CdInSbTe (R3m)
functional: r2SCAN
κ_L along a at 300 K (BTE, r2SCAN): 6.08 W m⁻¹ K⁻¹
lattice contribution to the thermal conductivity along b at 300 K (Boltzmann transport, r2SCAN meta-GGA): 6.08 W m⁻¹ K⁻¹
κ_L,c(300 K) from DFT (r2SCAN) + phonon BTE: 5.77 W m⁻¹ K⁻¹
cutoff MFP giving half of the total lattice thermal conductivity at 300 K by the BTE with the r2SCAN meta-GGA: 146.3 nm
isotopically pure average lattice thermal conductivity at 300 K (r2SCAN, BTE): 6.04 W m⁻¹ K⁻¹
4ph scattering rate Γ_4ph normalised by the total rate for heat-carrying modes at 300 K (BTE with r2SCAN force constants): 20.7 %

Al₂CS (I4̄2d)
functional: r2SCAN
optical dielectric constant calculated with r2SCAN: 6.01

As₃Se₂ (R3̄m)
functional: phonons alone in r2SCAN, at 300 K
remark: relaxed again to a c axis 12% longer than its try's
electron mean free path λ at 300 K (r2SCAN, with any SOC correction): 4.3 nm
r2SCAN electron-phonon resistivity at 300 K, SOC-corrected where applicable: 68.46 uOhm cm

Sc₃CuAl₃Si₂(213̄0) slab (P6̄2m)
functional: r2SCAN
surface energy: 1.4 J/m²